When a 2D form of 2H-WTe2 (1 layer) is calculated with SCAN (remark: doubtful: it includes the strain energy of another functional's geometry), the ΔE_f is 0.01 eV per atom. When a neutral vacancy on the Sc sublattice (site 1 of 3) in Sc6InAlN8 [#47] (32-atom cell) is calculated with PBE (remark: doubtful: the moment doesn't fit the electron count, so bands are partly filled on this k-mesh), the net spin magnetization integrated over the cell is 1.562 μ_B and the largest local spin magnetic moment μ_spin is 0.182 μ_B.